{"formula": "Rb3CrH6", "sg": "#225", "case": "neutral Vac_Rb center (12-fold site), 40-atom simulation cell", "xc": "PBEsol", "average outward breathing displacement of the defect's nearest neighbours [angstrom]": 0.213, "max. displacement of host atoms [angstrom]": 0.276}
{"formula": "Sr2CaPt7Si2", "sg": "#12", "case": "K_Sr center, 1 out of 6", "xc": "PBEsol", "substitution energy E_sub [eV]": 1.80}
{"formula": "BaMg4In8", "sg": "C2/m", "xc": "r2SCAN+SOC", "DOS near EF (about ±0.4 eV) [states/eV per atom]": 0.371}
{"formula": "TaV3Pt4", "sg": "#42", "xc": "r2SCAN", "Ta–neighbour distance averaged over the 12 closest atoms [angstrom]": 2.759}
{"formula": "Ga2AlInAs2Sb2", "sg": "C2/m", "xc": "HSE06", "theoretical bandgap [eV]": 0.00}
{"formula": "Ru2PtNiAl4", "sg": "#99", "case": "(110) slab, t_film = 4.3 Å", "xc": "HSE06", "theoretical bandgap [eV]": 0.00}
{"formula": "ZrSiO4", "sg": "#141", "case": "Cr_Zr center, 1 out of 6", "xc": "PBEsol", "length of lattice vector a [angstrom]": 6.558, "lattice parameter c [angstrom]": 5.980, "mean dopant-site bond length (CN = 8) [angstrom]": 2.147, "lattice volume change on a per-atom basis [%]": -1.896}
{"formula": "stannite Cu2ZnGeS4", "sg": "I-42m", "case": "Nb substituting for Ge, 1 in 5", "xc": "SOGGA11", "remark": "doubtful", "theoretical widest DOS gap near the Fermi level EF [eV]": 0.648, "experiment": "undoped Cu2ZnGeS4 (stannite, I-42m): band gap 2.25 eV (300 K, direct)"}
{"formula": "Ta2Co3Ni3Al4", "sg": "#139", "xc": "LAK", "remark": "doubtful: it includes the strain energy of another functional's geometry", "enthalpy of mixing ΔH_mix from the P4/mmm end members TaCo3Al2 and TaNi3Al2 [meV per atom]": 17.14}
{"formula": "alpha-cristobalite BeF2", "case": "neutral Vac_F center, 48-atom simulation cell", "xc": "r2SCAN+D3(BJ)", "total magnetic moment per cell [Bohr magnetons]": 1, "max. atomic spin moment ms [Bohr magnetons]": 0.063}
{"formula": "RbSnCl2I", "sg": "#11", "case": "(001) slab, t_film = 8.2 Å", "xc": "r2SCAN+D3(BJ)-ATM", "electron affinity χ [eV]": 2.81}
{"formula": "PdGeS", "sg": "#29", "case": "neutral Vac_Ge center, pure-element reservoirs, 24-atom supercell", "xc": "MACE-MPA-0 (machine-learned potential)", "defect formation enthalpy ΔHf [eV]": 2.04}
{"formula": "RbCl2", "sg": "I4/mmm", "case": "neutral Rb interstitial, 30-atom cell, Rb-rich", "xc": "HSE06", "remark": "doubtful: it includes the strain energy of another functional's geometry", "defect formation enthalpy ΔHf [eV]": -0.82}
{"formula": "awaruite (Ni3Fe)", "case": "(311) slab, t_film = 6.3 Å", "xc": "r2SCAN", "surface energy [J m-2]": 2.70}
{"formula": "ZrSn4S10", "sg": "#12", "case": "freestanding sheet, 2-layer", "xc": "PET-OMAD-S+D3(BJ) (machine-learned potential)", "cleaving energy [J m-2]": 0.54}
{"formula": "Rh3NiZn4", "sg": "#123", "xc": "HSE06", "elastic modulus C33 [GPa]": 250.2, "elastic modulus C44 [GPa]": 104.2, "VRH Poisson's ratio": 0.303}
{"formula": "Pd8Al", "sg": "#139", "case": "(001) slab, t_film = 3.9 Å", "xc": "PBEsol", "electron work function [eV]": 5.12}
{"formula": "SrLaAgSe3", "sg": "#11", "xc": "HSE06", "theoretical minimum direct band gap [eV]": 2.020}
{"formula": "La2AlGaO6", "sg": "#14", "xc": "PBEsol", "Ga–neighbour distance averaged over the 6 closest atoms [angstrom]": 1.972, "Al–neighbour distance averaged over the 6 closest atoms [angstrom]": 1.902}
{"formula": "Sc4Ti4Si3Ge", "sg": "I4mm", "xc": "WC", "remark": "doubtful: it includes the strain energy of another functional's geometry", "formation energy from the elements [eV atom⁻¹]": -0.75}
{"formula": "SrMg6Ga2", "sg": "#123", "case": "neutral Vac_Sr center, 36-atom simulation cell", "xc": "LDA", "DOS near EF (about ±0.4 eV) [states/eV per atom]": 0.439}
{"formula": "BaRh2Sn", "sg": "#194", "case": "(10-10) slab, t_film = 7.9 Å", "xc": "PBEsol", "surface energy [J m-2]": 1.37}
{"formula": "BaB2VO6", "sg": "#148", "case": "Hg_B center, 1 out of 8", "xc": "r2SCAN", "length of lattice vector a [angstrom]": 5.055, "lattice parameter c [angstrom]": 16.85, "mean dopant-site bond length (CN = 3) [angstrom]": 2.226, "lattice volume change on a per-atom basis [%]": 5.433}
{"formula": "ScZrNi2", "sg": "#225", "xc": "GAM", "B0 [GPa]": 111}
{"formula": "PbCdSnS3", "sg": "#156", "case": "(11-20) slab, t_film = 6.0 Å", "xc": "MS0", "electron affinity χ [eV]": 4.20}
{"formula": "Sc4Ru3Ga", "sg": "#166", "case": "(10-10) slab, t_film = 3.9 Å", "xc": "SevenNet-l3i5 (machine-learned potential)", "surface energy [J m-2]": 1.47}
{"formula": "Sc4AgCu", "sg": "#123", "case": "(110) slab, t_film = 9.1 Å", "xc": "r2SCAN", "average distance from each atom to its closest neighbor [angstrom]": 2.750, "height difference between the highest and lowest nuclei in the film [angstrom]": 6.919, "shortest interatomic distance d_min [angstrom]": 2.639}
{"formula": "Sc3Cu2Al", "sg": "#123", "case": "(101) slab, t_film = 6.1 Å", "xc": "PBEsol", "remark": "doubtful", "DOS near EF (about ±0.2 eV) [states/eV per atom]": 1.127}
{"formula": "HfAgZn", "sg": "#107", "case": "(110) slab, t_film = 10.8 Å", "xc": "HSE03", "DOS near EF (about ±0.2 eV) [states/eV per atom]": 0.496}
{"formula": "Y3CoTe", "sg": "#11", "xc": "LDA", "DOS near EF (about ±0.2 eV) [states/eV per atom]": 0.758}
{"formula": "Mn2CoZn", "sg": "#216", "case": "(110) slab, t_film = 8.0 Å", "xc": "HSE06", "remark": "doubtful", "electron work function [eV]": 4.07}
{"formula": "BZrN2Cl", "sg": "#119", "xc": "LDA", "remark": "doubtful: it includes the strain energy of another functional's geometry", "formation energy from the elements [eV atom⁻¹]": -1.40}